Q: What does ωB97M-V//ωB97X-D3(BJ) give for the gas-phase dissociation HfCp(NH2)3⁻ → Hf(NH2)3 + Cp⁻ (remark: not checked against measurements; the ion is at best metastable)?
A: The energy change on dissociation at 0 K is 1.79 eV.

Q: What does ωB97M-V//ωB97X-D3(BJ) give for the reaction TiF₂(OH)₂⁺(g) → TiF(OH)₂⁺(g) + F(g) (remark: not checked against measurements)?
A: The energy change on dissociation at 0 K is 2.25 eV.

Q: What does ωB97M-V//ωB97X-D3(BJ) give for the gas-phase dissociation ZrCpMe2⁻ → ZrMe2 + Cp⁻ (remark: not checked against measurements; a ground state's spin is unsure)?
A: The energy change on dissociation at 0 K is 3.14 eV.

Task: estimate the ωB97M-V//ωB97X-D3(BJ) result for the gas-phase dissociation GeEt2Cl2⁻ → GeEt2Cl + Cl⁻ (remark: not checked against measurements).
Answer: energy change on dissociation at 0 K 1.40 eV

Q: What does ωB97M-V//ωB97X-D3(BJ) give for the gas-phase dissociation SiHMe2Cl⁻ → SiHMeCl + CH3⁻ (remark: not checked against measurements; the ion is at best metastable)?
A: The energy change on dissociation at 0 K is 3.16 eV.

Q: What does ωB97M-V//ωB97X-D3(BJ) give for the gas-phase dissociation InCl2(NEt2)⁻ → InCl(NEt2) + Cl⁻ (remark: not checked against measurements)?
A: The energy change on dissociation at 0 K is 1.91 eV.

Task: estimate the ωB97M-V//ωB97X-D3(BJ) result for the gas-phase dissociation Zr(NEt2)4⁻ → Zr(NEt2)3 + NEt2⁻ (remark: not checked against measurements; more diffuse functions might bind the anion more; the ion is at best metastable).
Answer: energy change on dissociation at 0 K 2.90 eV

Q: What does ωB97M-V//ωB97X-D3(BJ) give for the gas-phase dissociation Hf(MeCp)2⁻ → Hf(MeCp) + MeCp⁻ (remark: not checked against measurements; more diffuse functions might bind the anion more)?
A: The energy change on dissociation at 0 K is 2.95 eV.

Q: What does ωB97M-V//ωB97X-D3(BJ) give for the gas-phase dissociation Ni(EtCp)⁺ → Ni + EtCp⁺ (remark: not checked against measurements; unsure, as CCSD(T) disagrees; a ground state's spin is unsure)?
A: The energy change on dissociation at 0 K is 4.06 eV.

Task: estimate the ωB97M-V//ωB97X-D3(BJ) result for the gas-phase dissociation MoOCl(NEtMe)⁺ → MoO(NEtMe) + Cl⁺ (remark: not checked against measurements).
Answer: energy change on dissociation at 0 K 10.03 eV

Task: estimate the ωB97M-V//ωB97X-D3(BJ) result for Cl atom loss from gas-phase SiF₂ClI⁻ to give SiF₂I⁻ (remark: not checked against measurements).
Answer: energy change on dissociation at 0 K 2.81 eV

Q: What does ωB97M-V//ωB97X-D3(BJ) give for the reaction GaCl₂I⁺(g) → GaCl₂⁺(g) + I(g) (remark: not checked against measurements)?
A: The energy change on dissociation at 0 K is 1.14 eV.

Task: estimate the ωB97M-V//ωB97X-D3(BJ) result for the gas-phase reaction ReO₃(OH)⁻ → ReO₃⁻ + OH (remark: not checked against measurements).
Answer: energy change on dissociation at 0 K 2.60 eV

Q: What does ωB97M-V//ωB97X-D3(BJ) give for the gas-phase dissociation Ru(allyl)(CO)⁺ → Ru(CO) + allyl⁺ (remark: not checked against measurements)?
A: The energy change on dissociation at 0 K is 3.89 eV.

Task: estimate the ωB97M-V//ωB97X-D3(BJ) result for FeBr₂(CO)₂⁺ → FeBr₂(CO)⁺ + CO (gas phase) (remark: not checked against measurements; a ground state's spin is unsure).
Answer: energy change on dissociation at 0 K 0.94 eV

Task: estimate the ωB97M-V//ωB97X-D3(BJ) result for the reaction AsO(OH)⁺(g) → As(OH)⁺(g) + O(g) (remark: not checked against measurements).
Answer: energy change on dissociation at 0 K 3.41 eV